{"formula": "OsGe2", "sg": "C2/m, No. 12", "xc": "r²SCAN+rVV10", "magnetic moment [Bohr magnetons per atom]": 0.00}
{"formula": "Sr2PdC6H3", "sg": "P-3c1, No. 165", "xc": "r²SCAN+rVV10", "magnetic moment [Bohr magnetons per atom]": 0.00}
{"formula": "YNi3Ge3", "sg": "P4/nmm", "xc": "r2SCAN meta-GGA", "magnetic moment [Bohr magnetons per atom]": 0.00}
{"formula": "Cr6FeMn5N12", "sg": "P4mm, No. 99", "xc": "r2SCAN meta-GGA", "magnetic moment [Bohr magnetons per atom]": 0.00}
{"formula": "InLiF4", "sg": "Pbcn, No. 60", "xc": "r2SCAN meta-GGA", "magnetic moment [Bohr magnetons per atom]": 0.00}
{"formula": "Rh2Pt6P3", "sg": "I41md", "xc": "r2SCAN meta-GGA", "magnetic moment [Bohr magnetons per atom]": 0.00}
{"formula": "MgNiTe", "sg": "F-43m", "xc": "r²SCAN+rVV10", "magnetic moment [Bohr magnetons per atom]": 0.00}
{"formula": "Ca3BaTe2Se2", "sg": "P4/nmm, No. 129", "xc": "r²SCAN+rVV10", "magnetic moment [Bohr magnetons per atom]": 0.00}